DFT results

According to DFT-PBEsol, Hg2SnPb2Te5 (R3m, No. 160) has an energy of formation of -0.2 eV per atom.